DFT results

Formula  Symmetry  Theory  Formation enthalpy [eV/atom]
Ca2YP  Pmmn  DFT (r2SCAN)  -0.90